monoclinic Cu6TeSe2 [C2/c] was studied in r2SCAN meta-GGA, where its 3d-projected electron count per Cu site in the occupied bands equals 9.8, its occupied Cu 3d band center relative to the valence band maximum equals -2.88 eV, its 5s-projected electron count per Te site in the occupied bands equals 1.8, its occupied Te 5s band center relative to the valence band maximum equals -11.88 eV, its 5p-projected electron count per Te site in the occupied bands equals 4.6 and its occupied Te 5p band center relative to the valence band maximum equals -3.58 eV. rhombohedral Ca2Pt3Si [R-3m] was studied in r2SCAN meta-GGA, where its lightness in the CIE L*a*b* color space equals 83, its colour parameter a* equals 1, its b* coordinate in CIELAB colour space equals 3 and its CIELAB chroma equals 3.